Crystal	Symmetry	Case	Method	Remark	Result	experimental value
AlIn2Sc3N6	No. 164	-	TASK	-	computed min. direct gap 3.129 eV	-
AlGaB2N4	No. 160	-	GGA-PBEsol	-	computed min. direct gap 3.482 eV	-
In2BiRbCl6	No. 146	-	DD-r²SCANH	-	computed min. direct gap 4.752 eV	-
Cu2MgSiS2Se2	No. 42	-	HSE06	-	computed min. direct gap 2.402 eV; mh* (harmonic average over directions) 0.559 m₀; GH 28.02 GPa; Young's modulus (Voigt–Reuss–Hill average) 73.84 GPa; ν_VRH 0.318; vL (polycrystal) 5.077 km s⁻¹	-
Ga2Cs2As2O	No. 12	[100]–[010] shear strain: +6.75%	HSE06	-	computed min. direct gap 1.706 eV; E(ε) − E(0) 8.931 meV per atom; shear stress τ 1.564 GPa	-
KH2SI	No. 51	-	HSE06	-	computed min. direct gap 4.887 eV; mh* (harmonic average over directions) 1.664 m₀	-
NbRuP	F-43m	-	r²SCANh	-	computed min. direct gap 2.469 eV	-
Be2CdSTe2	No. 21	-	HISS	-	computed min. direct gap 1.587 eV; mh* (harmonic average over directions) 0.305 m₀	-
InGaAl2N4	R3m	-2.4% biaxial strain in the (0001) plane	SCAN+rVV10	-	computed min. direct gap 1.260 eV	-
GeSi5C6	R3	-	HSE06	-	computed min. direct gap 3.559 eV	-
Bi2SrO4	No. 12	+1.5% (100) biaxial strain, out-of-plane dimension fixed	HSE06+D3(BJ)	-	computed min. direct gap 3.829 eV; E(ε) − E(0) 2.599 meV per atom; ⟨σ∥⟩ (tension positive) 1.554 GPa	-
AlGe2Sb	I-42d	-	LDA	-	computed min. direct gap 0.429 eV	-
InIrZrMg	No. 216	-	CAM-B3LYP	-	computed min. direct gap 4.244 eV	-
SnHf2GeO8	No. 35	-	revPBE0	-	computed min. direct gap 5.076 eV	-
BeCN2	I-4m2	+2% uniaxial strain along [001]	r²SCAN	-	computed min. direct gap 4.332 eV	-
Mg3ZnS3Se	No. 160	-	sX-LDA	-	computed min. direct gap 2.858 eV	-
ordered In0.5Al0.5N	No. 156	pressurized to 5 GPa	GLLB-SC	-	computed min. direct gap 2.139 eV	In0.5Al0.5N (alloy, wurtzite, P63mc): optical gap = 2.56 eV (film, sputtered on sapphire, degenerate n-type 10^20-10^21 cm-3, Burstein-Moss shifted)
Ag2ScBO4	I-4	-	HSE06	-	computed min. direct gap 2.937 eV	-
BiPO4	Cmcm	at 4 GPa	PBE0	-	computed min. direct gap 6.347 eV	-
Rb3ClBr2	No. 164	in the Cs3ClBr2 lattice	r²SCAN	-	computed min. direct gap 4.577 eV	-
Al2GaP3	No. 156	biaxially strained by -1.2% in the (0001) plane	HSE06	-	computed min. direct gap 3.216 eV	-
rock-salt InN	Fm-3m	-	HSE06	doubtful	computed min. direct gap 1.939 eV	InN (P63mc): band gap = 0.7 eV (300 K, direct)
Pb5Se4Te	C2/m	+1.5% uniaxial strain along [001]	HSE06	-	computed min. direct gap 0.884 eV; E(ε) − E(0) 1.005 meV per atom; uniaxial stress (tension positive) 0.718 GPa	-
AgCdPO4	I-4	-	GW (G0W0@r²SCAN)	-	computed min. direct gap 4.376 eV	-
Ce2N2S	P-3m1	-	r²SCAN	-	computed min. direct gap 1.271 eV	-
Hf2SnS2Se4	P3m1	-1% uniaxial strain along [11-20]	DD-r²SCANH+SOC	-	computed min. direct gap 2.058 eV	-
PbBe3S3Se	No. 156	-	HSE06	-	computed min. direct gap 1.294 eV	-
ZnMgLi2Rb2Se4	No. 21	-	HSE06	-	computed min. direct gap 3.305 eV	-
Hf2PtSe6	R-3	on the lattice of Hf2ZrSe6	r²SCAN+D3(BJ)	-	computed min. direct gap 1.287 eV	-
Al4NP2Sb	No. 115	-	HSE06	-	computed min. direct gap 0.797 eV	-
SnBrI	No. 12	-	DD-RSH-CAM	-	computed min. direct gap 2.926 eV	-
gamma-Mg2GeO4	-	under uniaxial strain of +1.2% in the [001] direction	HSE06	-	computed min. direct gap 5.163 eV	Mg2GeO4 (spinel, Fd-3m): optical gap = 5.1 eV (film, spectroscopic ellipsometry)